Simulation summary

| Compound | Space group | System | Functional | Density of states within about 0.4 eV of the Fermi level [states/eV per atom] |
|---|---|---|---|---|
| CaRuPd2Ga4 | R-3m | neutral vacant Ca site, 32-site supercell | r²SCAN | 0.382 |
| bcc niobium metal | - | substitutional As impurity, dopant: As, 6.25% | GGA-PBEsol | 1.129 |